Computed values

Y3H3I2ClBr3 in Cm / r2SCAN+D3(BJ) / mean distance between the yttrium site and the 3 closest atoms 2.225 Å
Y2H2O2SeS in Pm / r2SCAN / mean distance between the yttrium site and the 3 closest atoms 2.357 Å